DFT-r2SCAN gives the (210) face of tetragonal RhMo<sub>2</sub>O<sub>6</sub> (P4<sub>2</sub>/mnm, #136) a specific surface energy of 1.15 J m-2.

DFT-r2SCAN predicts that the (010) surface of La2SnO5 (Pnma) has a specific surface energy of 0.96 J m-2.